crystal  method  remark  result
a-Te-S-P-Ge (33 at.% S, 15 at.% P and 5 at.% Ge, balance Te)  r²SCAN+rVV10  a learned potential made the glass; the alloy has partly unmixed  average Born dynamical charge of germanium 2.91 e; average Born dynamical charge of phosphorus 1.79 e; average Born dynamical charge of sulfur -1.51 e; average Born dynamical charge of tellurium 0.22 e
a-Se-Te-Ge (27 at.% Te and 8 at.% Ge, balance Se)  r²SCAN+rVV10  a learned potential made the glass  average Born dynamical charge of germanium 2.44 e; average Born dynamical charge of selenium -0.70 e; average Born dynamical charge of tellurium 0.95 e
a-B32.3O59.1Ba4.5Al4.1  r²SCAN+rVV10  a learned potential made the glass  average Born dynamical charge of aluminum 2.72 e; average Born dynamical charge of boron 2.19 e; average Born dynamical charge of barium 2.60 e; average Born dynamical charge of oxygen -1.59 e
amorphous Sb27Ge17Te50Se6  r²SCAN+rVV10  a learned potential made the glass  average Born dynamical charge of germanium 2.19 e; average Born dynamical charge of antimony 3.02 e; average Born dynamical charge of selenium -2.54 e; average Born dynamical charge of tellurium -2.08 e
a-SiYCaON (30 at.% Si, 6.1 at.% Y, 4.5 at.% Ca, 30.9 at.% O and 28.5 at.% N)  r²SCAN+rVV10  a learned potential made the glass  average Born dynamical charge of calcium 2.47 e; average Born dynamical charge of nitrogen -2.34 e; average Born dynamical charge of oxygen -1.98 e; average Born dynamical charge of silicon 3.16 e; average Born dynamical charge of yttrium 3.63 e
a-IGZO (In:Zn:Ga = 42:35:23)  r²SCAN+rVV10  a learned potential made the glass  average Born dynamical charge of gallium 2.95 e; average Born dynamical charge of indium 3.24 e; average Born dynamical charge of oxygen -2.10 e; average Born dynamical charge of zinc 2.14 e
a-Si0.536C0.214N0.25:H (16 at.% H, mass density 2.093 g cm⁻³)  r²SCAN+rVV10  a learned potential made the glass  average Born dynamical charge of carbon -2.33 e; average Born dynamical charge of hydrogen -0.40 e; average Born dynamical charge of nitrogen -2.60 e; average Born dynamical charge of silicon 2.32 e
a-Se-Ge-Sb-As (25 at.% Ge, 17 at.% Sb and 14 at.% As, balance Se)  r²SCAN+rVV10  a learned potential made the glass  average Born dynamical charge of arsenic -0.39 e; average Born dynamical charge of germanium 2.03 e; average Born dynamical charge of antimony 2.21 e; average Born dynamical charge of selenium -1.88 e
a-SiN1.174 (mass density 2.994 g cm⁻³)  r²SCAN+rVV10  a learned potential made the glass  average Born dynamical charge of nitrogen -2.61 e; average Born dynamical charge of silicon 3.06 e
amorphous hafnium silicon bismuth oxide (Si/(Hf+Si+Bi) = 0.18, Bi/(Hf+Si+Bi) = 0.15)  r²SCAN+rVV10  a learned potential made the glass  average Born dynamical charge of bismuth 4.07 e; average Born dynamical charge of hafnium 4.91 e; average Born dynamical charge of oxygen -2.36 e; average Born dynamical charge of silicon 3.51 e
a-SiCaBON (30.6 at.% Si, 10.5 at.% Ca, 2.6 at.% B, 18 at.% O and 38.3 at.% N)  r²SCAN+rVV10  a learned potential made the glass  average Born dynamical charge of boron 2.08 e; average Born dynamical charge of calcium 2.41 e; average Born dynamical charge of nitrogen -2.33 e; average Born dynamical charge of oxygen -1.99 e; average Born dynamical charge of silicon 3.10 e
a-AlSiON (26.9 at.% Al, 14.5 at.% Si, 36.9 at.% O and 21.7 at.% N)  r²SCAN+rVV10  a learned potential made the glass  average Born dynamical charge of aluminum 2.77 e; average Born dynamical charge of nitrogen -2.24 e; average Born dynamical charge of oxygen -1.94 e; average Born dynamical charge of silicon 3.13 e